At the r2SCAN+D3 level, BaAlSiH in P-3m1 shows a ΔE_f of -0.54 eV/atom.
At the a calculation of effective masses (r2SCAN on HSE06+D3's structure, without spin-orbit coupling) level, indium gallium sulfide (InGaS₃) in Ama2 shows an abs(E_v↑ − E_v↓) of 0.00 eV.
According to linear response in PBEsol, the Ti-Rh compound Ti₂Rh in I4/mmm has an electron-phonon coupling strength of 0.16.
According to HSE06, with the vacuum from r2SCAN, the (1 1 0) face of lithium silver telluride (LiAgTe) in F4̄3m has an ionization energy I from DFT-HSE06 of 4.90 eV and an EA (HSE06) of 3.29 eV.